Calculated properties

compound; symmetry; system; functional; remark; result
wurtzite GaN; P63mc; Li on Ga's site next to S on N's site, charge +1, spin 1, about Cs symmetry, nucleus: Ga with 4 N at 1.93 to 1.94 Å, 1.94 Å from the atom with the most spin, mean of 4 alike; r2SCAN on HSE06 geometries; -; "⁶⁹Ga quadrupole coupling constant 10.3 MHz; atomic spin population (Voronoi partitioning) -0.008 electrons"
β-Ga2O3; C2/m, No. 12; substitutional strontium on the gallium site (SrGa), charge +2, spin 3/2, on the Ga site with 6 O at a mean 2.00 Å, about Cs symmetry, nucleus: Ga with 4 O at 1.83 to 1.92 Å, 4.67 Å from the atom with the most spin, mean of 2 alike; HSE06 hybrid DFT; "a lower, rearranged state exists; a state with opposed spins is lower; the ground state is unsure; the sign means little, as η is near 1"; "⁶⁹Ga quadrupole coupling constant 25.9 MHz; quadrupolar asymmetry parameter η_Q 0.94"